NaBiS2 [R-3m], (11-20) surface, 8.1 Å film / revPBE (remark: doubtful: it includes the strain energy of another functional's geometry) / surface energy 0.3 J m-2
(11-20) InBNSb surface [R3m, rhombohedral], 9.0-Å-thick slab / PET-MAD-S 1.6 (machine-learned potential) / surface energy 0.6 J m-2
(11-20) Ga2NAs surface [P3m1, trigonal], 3.6-Å-thick slab / PBE+D3(BJ) (remark: doubtful: it includes the strain energy of another functional's geometry) / surface energy 0.5 J m-2
(010) FeB-type ZrSi surface, 7.6-Å-thick slab / DFT-PBE / surface energy 1.8 J m-2